DFT results

compound  space group  case  functional  remark  result
SiF3-CH3 + H2SO5 reaction in water (Si–C bond oxidation, low-k OSG cluster model)  -  extra explicit H2O: 3, etchant: 1 M and preassociated, oxidation: multistep  LC-ωPBE-D3(BJ)/SMD//B3LYP-D4  this method missed its lab check; the change with temperature is unreliable; B3LYP-D4 and ωB97M-V disagree, so the saddle may be misplaced  log₁₀(k_TST/s⁻¹) per bond (80 °C, [preassociated etchant] = 1 M) -14.8; log₁₀(k_TST/s⁻¹) per bond (130 °C, [preassociated etchant] = 1 M) -12.6
the reaction CHCHCHCHCHCHO* + O* → CHCHCHCHCHCO* + OH* on Rh(111)  -  -  RPBE//rev-vdW-DF2  not checked against measurements  ΔE_rxn (species adsorbed separately) -0.07 eV
gas-phase dipolar dissociation e⁻ + GaF3(C2H4) → GaF3⁻ + C2H4⁺ + e⁻  -  -  B2GP-PLYP-D3(BJ)//ωB97X-D3(BJ)  not checked against measurements  Eth (thermochemical, 0 K) 9.18 eV
α-cristobalite SiO2(101) with 4.9 single silanols per nm²  -  band of the O-H stretch of weakly hydrogen-bonded OH bonded to Si (2 modes per cell) at the reacting site before the step O-H* + SiMe3Cl → O-SiMe2Cl* + CH4, 1.6 nm² cell  r2SCAN+rVV10  such values missed their lab check in r2SCAN+rVV10; rough for a hydrogen-bonded group  Morse-corrected vibrational frequency 3499 cm-1
a free-standing (011) film of 8 cation layers cut from polar orthorhombic (Pca21) HfO2  -  polar axis c, with 1 × (3 O replaced by 2 N) on each face per 37 Å² cell  one-shot HSE06 on r2SCAN+rVV10 orbitals and geometries  not checked against measurements  bulk energy difference ΔE, parent phase minus monoclinic (P21/c) phase 71.9 meV per cation
clean p(2×2)-reconstructed Si(100) surface with asymmetric dimers  -  reaction SnCl4 → SnCl3* + Cl*, A = 1.18 nm², P = 10 Pa  transition-state theory on r2SCAN+rVV10  this method missed its lab check on sticking probabilities; a lower, reacted state exists; an upper limit; no saddle was found  log10 of the net rate per site in s⁻¹ at 150 °C, for this reaction in the absence of competing ones 4.2; log10 of the net rate per site in s⁻¹ at 250 °C, for this reaction in the absence of competing ones 4.2; log10 of the net rate per site in s⁻¹ at 350 °C, for this reaction in the absence of competing ones 4.1; log10 of the net rate per site in s⁻¹ at 450 °C, for this reaction in the absence of competing ones 4.1
clean copper (111) surface  -  reaction [C2H3O2]* + Hf(MeCp)2Me(OMe) → Me* + [C2H3O2]Hf(MeCp)2(OMe)* (Hf(MeCp)2Me(OMe) = methoxo(methyl)bis(methylcyclopentadienyl)hafnium) at a full inhibitor layer of acetic acid (bound by AcOH → C2H3O2* + ½ H2; 6.7 per nm²), less one molecule per cell,, A = 1.48 nm², P = 10 Pa  transition-state theory on rev-vdW-DF2//r2SCAN+rVV10  not checked against measurements; an unconfirmed saddle; with estimated vibrations  log10 of the net rate per site in s⁻¹ at 150 °C, for this reaction in the absence of competing ones -13.7; log10 of the net rate per site in s⁻¹ at 250 °C, for this reaction in the absence of competing ones -11.8; log10 of the net rate per site in s⁻¹ at 350 °C, for this reaction in the absence of competing ones -10.4
Si-N bond breaking by H2O (aqueous, Si3N4 cluster model Si(OH)3-NH2)  -  1 further explicit water, in pure water, associative path  LC-ωPBE-D3(BJ)/SMD//B3LYP-D4  this method missed its lab check; the change with temperature is unreliable; ωB97M-V's Si-N barriers are far below those from measured etch rates  log10 of the per-bond transition state theory rate in s⁻¹ at 80 °C in pure H2O 2.0; log10 of the per-bond transition state theory rate in s⁻¹ at 160 °C in pure H2O 2.4
gas-phase dissociative ionization e⁻ + dmae → (CH3)2NCH2CHO + H⁺ + 2 e⁻  -  parent molecule: 2-dimethylaminoethoxyl radical  r2SCAN-D4//ωB97X-D3(BJ)  not checked against measurements  Eth (thermochemical, 0 K) 14.73 eV
P substituting for In near the interface of HfO2 with In-terminated InP(001)  -  3.6 Å into the InP from interface 1, the upper cation-terminated (001) face of InP against HfO2, at a site bonded to 4 P  HSE06 hybrid DFT  one site in one model; shallow levels aren't counted; includes a wider rearrangement of the stack; its depth differs with its charge  stable charge state at the VBM of InP 2 e; equilibrium charge state with EF at the conduction band edge of InP 0.00 e
ZnGaInO4  P2/m, monoclinic  defect pair of a Li atom occupying a Zn lattice site and a Li atom occupying a Zn lattice site, ordered cation sublattice, most stable configuration taken separately for each charge state  HSE06 hybrid DFT  the pair may not be bound; not checked against measurements  E(−/2−) - E_VBM 1.28 eV; shift per unit pressure of the (-1/-2) defect level measured from the valence band edge, ET − EV -13 meV/GPa; linear pressure coefficient of E_CBM − ε(-1/-2) 36 meV/GPa
cyclo[CH(CH2CH3)CH2CH2CH2CH2]* on Ru(10-11)  -  -  detailed balance with unit sticking on optB88-vdW//rev-vdW-DF2  the same calculation in rev-vdW-DF2 missed its lab check on binding energies  log10 of the desorption rate constant in s⁻¹ at 200 °C 5.7; log10 of the desorption rate constant in s⁻¹ at 300 °C 7.6; log10 of the desorption rate constant in s⁻¹ at 400 °C 8.9
amorphous Al2O3 with 7.2 OH per nm²  -  reaction SiMe3(OMe) → SiMe3* + OMe* (SiMe3(OMe) = methoxytrimethylsilane), 1.11 nm² cell, gas at 10 Pa  transition-state theory on ωB97M-V//r2SCAN+rVV10  r2SCAN+rVV10 missed its lab check on sticking probabilities; one patch of a glass that a learned potential made; the product can fall back, so it assumes a further step that takes 1 s; the product is barely a minimum; the slab has a lower form; with estimated vibrations  log10 of the net rate per site in s⁻¹ at 150 °C, for this reaction in the absence of competing ones -14.1; log10 of the net rate per site in s⁻¹ at 250 °C, for this reaction in the absence of competing ones -14.3; log10 of the net rate per site in s⁻¹ at 350 °C, for this reaction in the absence of competing ones -14.4; log10 of the net rate per site in s⁻¹ at 450 °C, for this reaction in the absence of competing ones -14.5
4H-SiC  P63mc, hexagonal  defect pair of an O atom occupying a C lattice site and an As atom occupying a Si lattice site, ground-state structure at each charge state q  DD-r2SCAN  not checked against measurements  defect relaxation volume in charge state +2 at EF = E_VBM 3.1 Å^3; relaxation volume for q = +2, EF at the CBM 4.1 Å^3; change in formation energy per unit tensile biaxial strain in the (001) plane for charge state +2 with the Fermi level at the valence band maximum -202 meV/%; strain derivative of the defect formation energy for uniaxial stress along [100] (tensile strain positive), charge state +2, EF at the VBM, minimum over defect orientations -120 meV/%; formation energy change per unit tensile strain under [100] uniaxial stress, highest value over orientations, q = +2, EF at the valence band maximum -1 meV/%
cubic SiC (3C, F-43m) with 6.25% of the silicon atoms replaced by boron (3.0×10²¹ cm⁻³)  -  periodic neutral impurities, r2SCAN lattice of the undoped host, spin-orbit coupling neglected  TASK on r2SCAN geometries  not checked against measurements  rigid-band EV − EF of the undoped host at the same hole density 0.274 eV; DOS at the Fermi level in the rigid-band approximation (undoped host, same hole density) 1.5e+22 per eV per cm³
atomic Cl adsorbed on β-Si3N4(0001) with 6.0 F and 6.0 NH per nm²  -  surface coverage 0.67 /nm²  RPBE-D3//r2SCAN+rVV10  not checked against measurements; the gap nearly closes, so it's sensitive to the cell and method  adsorption energy (negative if bound) -0.52 eV; Ead referenced to 0.5 Cl2 0.77 eV
copper substituting for a single rhodium atom 0.5 Å beneath the silicon-terminated (011) surface of RhSi in the MnP structure  -  lattice parameters b < a < c  rev-vdW-DF2  -  height of the copper atom over the uppermost atoms of the pristine surface -0.53 Å; off-centre displacement of the copper atom 0.06 Å; shortest d(Cu–Si) 2.36 Å; shortest d(Cu–Rh) 2.75 Å; Bader charge of the copper atom -0.06 e; maximal displacement magnitude among host atoms 0.14 Å
isolated Rb⁰–Ir⁰ atom pair  -  lowest-lying state found, unrestricted orbitals  scalar-relativistic r2SCAN  -  mean-square total spin ⟨S²⟩ at a distance of 0.35 Å 6.05; mean-square total spin ⟨S²⟩ at a distance of 0.4 Å 2.01; mean-square total spin ⟨S²⟩ at a distance of 0.45 Å 0.00; mean-square total spin ⟨S²⟩ at a distance of 0.5 Å 0.00; mean-square total spin ⟨S²⟩ at a distance of 0.6 Å 0.00; mean-square total spin ⟨S²⟩ at a distance of 0.7 Å 0.00
Re3N  P-6m2, hexagonal  r²SCAN geometry  PBEsol + Boltzmann transport with a constant mean free path  not checked against measurements  three-axis-averaged transverse orbital Δρ/ρ(0) at Bℓ = 100 T nm (ℓ the mean free path) 0.18 %; three-axis-averaged transverse orbital Δρ/ρ(0) at Bℓ = 1000 T nm (ℓ the mean free path) 8.8 %; longitudinal orbital magnetoresistance Δρ/ρ at Bℓ = 100 T nm, averaged over three axes 0.049 %; longitudinal orbital magnetoresistance Δρ/ρ at Bℓ = 1000 T nm, averaged over three axes 2.3 %
amorphous In2O3  -  reaction In-O + H2O → In-OH + H-O of one molecule with one In-O bond, at one 2.02 Å bond picked for a low transition state, with the attacked In bonded to 6 O, and the leaving O to 3 In at angles of 98° and 138° to the bond  r2SCAN+rVV10  barely checked against measurements; a learned potential made the glass; other bonds change too; probably about 0.2 eV too low, to judge by coupled cluster on molecules; the search is unsure in glasses with a metal; the attacked bond doesn't fully break  transition state energy ETS (referenced to the free gas and pristine glass) 0.05 eV; transition-state energy above the molecule's lowest state beside the bond 0.46 eV
zinc blende Al0.83Sc0.17N with La on 4.17% of the cation sites  -  stress-free, one quasi-random Al38Sc8La2N48 cell  r2SCAN+rVV10  -  ECN(N) 3.8; average bond distance of N to its bonded neighbors 1.929 Å
gas-phase ion-pair formation e⁻ + Sn(NHMe)(NEtMe) → Sn(NEtMe)⁻ + NHMe⁺ (rearranged) + e⁻  -  -  PBE0-D3(BJ)//ωB97X-D3(BJ)  not checked against measurements  Eth (thermochemical, 0 K) 8.15 eV
elementary step CH2CCHCCH* + * → CHCCHCCH* + H* on Mo(110)  -  -  harmonic transition-state theory on r2SCAN+rVV10//rev-vdW-DF2  the same calculation in rev-vdW-DF2 missed its lab check on barriers  log10 of the forward rate constant in s⁻¹ at 200 °C 11.9; log10 of the forward rate constant in s⁻¹ at 300 °C 12.2; log10 of the forward rate constant in s⁻¹ at 400 °C 12.4; log10 of the site-normalized backward rate constant in s⁻¹ at unit coverages, 300 °C 4.6; log10 of the reactive uptake coefficient per gas-surface collision at T = 300 °C 0.0
isolated Bi adatom on an unsupported GaSe monolayer  -  -  HSE06 hybrid DFT  -  q at EF = E_VBM + Eg/2 0.00 e; highest stable charge state 1 e; minimum stable defect charge q_min 0.00 e
interstitial C at the Σ5 (310)[001] symmetric tilt grain boundary in fluorite CoSi2  -  areal solute density 1.12 atoms/nm²  DFT (PBEsol)  not checked against measurements; a lower structure may exist  E_seg (best site, relative to the matching site in bulk CoSi2, negative if bound) -1.52 eV
amorphous Al2O3 on amorphous SiO2  -  O atom (bonded to 1 Si at 1.60 Å and 1 Al at 1.73 Å with an angle of 109°; 4.7 Å from the defect's centre; 0.5 Å into the amorphous Al2O3 from the interface) at an O vacancy (charge 0; 1.7 Å into the amorphous SiO2 from the interface) in a stack  HSE06 hybrid DFT  one small model of the interface  q_IAO(O) in the ground state -0.93 e
I/t-MoSi2(112) adlayer system with atomic I on the Si termination  -  surface cell area 1.24 nm²  r2SCAN+rVV10//rev-vdW-DF2  not checked against measurements  average formation energy per adsorbate at a coverage of 0.8 nm⁻², relative to gas-phase I2 -1.75 eV; average formation energy per adsorbate at a coverage of 1.6 nm⁻², relative to gas-phase I2 -1.71 eV; average formation energy per adsorbate at a coverage of 3.2 nm⁻², relative to gas-phase I2 -1.63 eV; average formation energy per adsorbate at a coverage of 4.8 nm⁻², relative to gas-phase I2 -1.56 eV
N(CH3)3 adsorbed on the (100) facet of RuAl with Al as the terminating layer  -  -  r2SCAN+rVV10//rev-vdW-DF2  the same calculation in rev-vdW-DF2 missed its lab check on binding energies  ΔG of adsorption at 200 °C and a pressure of 10 Pa, harmonic adsorbate model 0.22 eV; ΔG of adsorption at 300 °C and a pressure of 10 Pa, harmonic adsorbate model 0.47 eV; ΔG of adsorption at 400 °C and a pressure of 10 Pa, harmonic adsorbate model 0.72 eV
gas-phase dipolar dissociation e⁻ + Co(SiCl3)(CO)4 → Co(SiCl3)(CO)3⁻ + CO⁺ + e⁻  -  -  ωB97M-V//ωB97X-D3(BJ)  not checked against measurements; the double hybrid and the other functionals disagree  Eth (thermochemical, 0 K) 12.78 eV
the gas-phase reaction SnMe3(hmds) → SnMe3 + hmds  -  hmds: bis(trimethylsilyl)amido  a collision-limit estimate on PBE0-D3(BJ)  not checked against measurements  log10 k∞ (s⁻¹), upper bound, 200 °C -15.8; log10 k∞ (s⁻¹), upper bound, 300 °C -9.4; log10 k∞ (s⁻¹), upper bound, 400 °C -4.9
gas-phase dissociation Ru(CO)4(NMe3) → Ru(CO)4 + NMe3  -  -  r2SCAN-D4//ωB97X-D3(BJ)  not checked against measurements  bond dissociation energy at 0 K 1.11 eV
gaseous iPrCp  -  name: isopropylcyclopentadienyl radical  ωB97M-V//ωB97X-D3(BJ)  spin-contaminated  C 2p weight in the hole orbital created by vertical ionization 97 %; RMS radius of the vertically ionized orbital 1.8 Å